| compound | symmetry | case | theory | remark | nuclear quadrupole coupling constant of ¹⁷O [MHz] | site spin magnetisation (Voronoi-cell integration) [electrons] |
|---|---|---|---|---|---|---|
| MgO | Fm-3m | Ti on Mg's site next to a vacancy of O, charge -1, spin 3/2, about C4v symmetry, nucleus: O with 6 Mg at 2.06 to 2.15 Å, 3.57 Å from the atom with the most spin, mean of 4 alike | r2SCAN on HSE06 geometries | - | 0.24 | 0.022 |
| HfO₂ (hafnium oxide) | Pca2₁ | Zr-on-Hf substitution paired with a C-on-O substitution, charge +1, spin 1/2, on the O site with 4 Hf at a mean 2.18 Å, about C1 symmetry, nucleus: O with 2 Hf at 2.03 to 2.08 Å and 1 Zr at 2.24 Å, 2.56 Å from the atom with the most spin | r2SCAN on HSE06 geometries | the electron may be partly the host's own | 1.74 | 0.043 |
| HfZrO₄ (HZO) | Pc | interstitial O paired with a W-on-Hf substitution, polar orthorhombic phase, Hf and Zr in alternate (001) planes, charge -2, spin 1, about C1 symmetry, nucleus: O with 3 Zr at 2.07 to 2.87 Å, 1 Hf at 2.08 Å and 2 O at 2.29 to 2.37 Å, part of the defect, 3.17 Å from the atom with the most spin | r2SCAN on HSE06 geometries | - | 1.77 | 0.005 |
| sapphire (alumina) | - | Mo-on-Al substitution, charge +2, spin 1/2, about C1 symmetry, nucleus: O with 3 Al at 1.89 to 2.06 Å and 1 Mo at 1.90 Å, 1.9 Å from the atom with the most spin | r2SCAN on HSE06 geometries | - | -1.96 | 0.061 |
| monoclinic zirconia | P2₁/c | Ti-on-Zr substitution paired with a Si-on-Zr substitution, charge -1, spin 1/2, about C1 symmetry, nucleus: O with 1 Ti at 2.12 Å and 3 Zr at 2.14 to 2.26 Å, 2.12 Å from the atom with the most spin | r2SCAN on HSE06 geometries | - | -0.79 | 0.016 |